DFT results

Within r2SCAN meta-GGA, the (1 0 0) face of TlSe-type InKS2 (film thickness 15.4 Å) is found to have a surface energy of 0.3 J/m2.